First-principles data

r2SCAN+rVV10 with HSE06 band edges gives Ru$_\text{i}$ in Cd1 Mg3 Te4 (space group P-43m) (ordered compound, μ$_{i}$ set to the pure elements) (remark: a lower state may be missing; not checked against measurements) a formation energy (E$_{F}$ = E$_{g}$/2) of 3.14 eV and a q minimizing the formation energy E$_{f}$(q) at E$_{F}$ = E$_{g}$/2 above the VBM of 1 e.
r2SCAN with HSE06 band edges predicts that Mg$_\text{In}$ in Al3 As4 In1 (space group P-43m) (ordered compound, μ$_{i}$ set to the pure elements) (remark: not checked against measurements) has a formation energy (E$_{F}$ = E$_{g}$/2) of -0.33 eV and a q minimizing the formation energy E$_{f}$(q) at E$_{F}$ = E$_{g}$/2 above the VBM of -1 e.